BaCuNi2 [R3m, #160]; DFT-r2SCAN; N(E_F) 0.59 per eV per atom
MgHf3Ir4 [R-3m]; DFT-r2SCAN; magnetization M 0.17 μB per atom